{"formula": "3C-SiC", "sg": "F-43m", "case": "Ir_{Si} defect", "xc": "DFT (r2SCAN)", "d_min(Ir–C), q = +1 [Å]": 1.99, "Ir off-site displacement, q = +1 [Å]": 0.01, "d_min(Ir–C), q = 0 [Å]": 2.01, "Ir off-site displacement, q = 0 [Å]": 0.01}